DFT results

harmonic transition-state theory on r²SCAN+rVV10//rev-vdW-DF2 run on the reaction CH2NH* → CHNH* + H* on Mo(321) (remark: the same calculation in rev-vdW-DF2 missed its lab check on barriers) finished: 200 °C forward rate constant, log10(k/s⁻¹) = 9.1, 300 °C forward rate constant, log10(k/s⁻¹) = 9.8, 400 °C forward rate constant, log10(k/s⁻¹) = 10.3, log10 of the reverse reaction rate per site in s⁻¹ at unit coverages and 300 °C = 3.9, log10 of the reactive sticking coefficient at 300 °C = 0.0
harmonic transition-state theory on RPBE//rev-vdW-DF2 run on reaction W((CH3)3CN)* → W* + (CH3)3CN* on Si-terminated tetragonal WSi2(112) (remark: no saddle was found on the path) finished: 200 °C forward rate constant, log10(k/s⁻¹) = -9.4, 300 °C forward rate constant, log10(k/s⁻¹) = -5.6, 400 °C forward rate constant, log10(k/s⁻¹) = -2.8, log10 of the reverse reaction rate per site in s⁻¹ at unit coverages and 300 °C = 10.5
harmonic transition-state theory on rev-vdW-DF2 run on splitting of Ir(C2H4)F5* into co-products IrF5* and C2H4* on the (111) face of iridium (remark: this method missed its lab check on barriers; only an estimate, as no saddle converged) finished: 200 °C forward rate constant, log10(k/s⁻¹) = -5.6, 300 °C forward rate constant, log10(k/s⁻¹) = -1.9, 400 °C forward rate constant, log10(k/s⁻¹) = 0.7, log10 of the reverse reaction rate per site in s⁻¹ at unit coverages and 300 °C = -4.8
harmonic transition-state theory on r²SCAN+rVV10//rev-vdW-DF2 run on SiH3CH3(ads) → CH3(ads) + SiH3(ads) on ScSi(010) (Sc/Si termination, cell axes c < a < b) (remark: the same calculation in rev-vdW-DF2 missed its lab check on barriers) finished: 200 °C forward rate constant, log10(k/s⁻¹) = 6.7, 300 °C forward rate constant, log10(k/s⁻¹) = 7.9, 400 °C forward rate constant, log10(k/s⁻¹) = 8.7, log10 of the reactive sticking coefficient at 300 °C = 0.0
harmonic transition-state theory on RPBE//rev-vdW-DF2 run on surface reaction SiH2_ads → SiH_ads + H_ads on C54-type TiSi2(131) terminated by both Si and Ti atoms (axis convention a < b < c) finished: 200 °C forward rate constant, log10(k/s⁻¹) = 10.4, 300 °C forward rate constant, log10(k/s⁻¹) = 10.9, 400 °C forward rate constant, log10(k/s⁻¹) = 11.3, log10 of the reverse reaction rate per site in s⁻¹ at unit coverages and 300 °C = 11.2
harmonic transition-state theory on RPBE//rev-vdW-DF2 run on decomposition of surface-bound CH3CH(CH3)OH to surface-bound CH3CH(CH3)O and H on Rh(111) with 9.9 coadsorbed CO per nm², surface cell area 1.01 nm² (remark: may be too fast, as any rise to the separated fragments isn't counted; the reactant is unbound in this method, so this means little) finished: 200 °C forward rate constant, log10(k/s⁻¹) = -3.9, 300 °C forward rate constant, log10(k/s⁻¹) = -1.0, 400 °C forward rate constant, log10(k/s⁻¹) = 1.0
harmonic transition-state theory on rev-vdW-DF2 run on loss of one H atom from adsorbed SiH2F to the surface, forming SiHF* and H*, on Si-terminated TaSi2(10-12) (remark: this method missed its lab check on barriers; the surface itself rearranges) finished: 200 °C forward rate constant, log10(k/s⁻¹) = 11.5, 300 °C forward rate constant, log10(k/s⁻¹) = 11.7, 400 °C forward rate constant, log10(k/s⁻¹) = 11.9, log10 of the reverse reaction rate per site in s⁻¹ at unit coverages and 300 °C = 8.5
harmonic transition-state theory on RPBE//rev-vdW-DF2 run on the reaction cyclo[CH2CH2CH2CH2CH]* → cyclo[CH2CH2CH2CHCH]* + H* on Ru(0001) finished: 200 °C forward rate constant, log10(k/s⁻¹) = 12.3, 300 °C forward rate constant, log10(k/s⁻¹) = 12.5, 400 °C forward rate constant, log10(k/s⁻¹) = 12.6, log10 of the reverse reaction rate per site in s⁻¹ at unit coverages and 300 °C = 6.9